Q: What does r2SCAN+rVV10 give for Fe_5 on bare Si(100)-p(2×2) featuring buckled surface dimers, no passivation (remark: this method missed its lab check; reactions weren't searched for, so a lower one may exist)?
A: The energy of the configuration with broken surface bonds relative to the lowest-energy intact one is -0.28 eV.